Compound; System; Theory; Remark; ΔQ (+1/-1) [amu^½ Å]
Si vacancy close to the SiO2/4H-SiC interface, SiO2 covering both polar faces of the 4H-SiC; 4H-SiC(000-1)/SiO2, C face, interface 2, 1.3 Å inside the SiC, site coordination 4 C; HSE06; "one site in one model; the defect moves or rebonds away from this site; this method missed its lab check; includes rebonding"; 7.6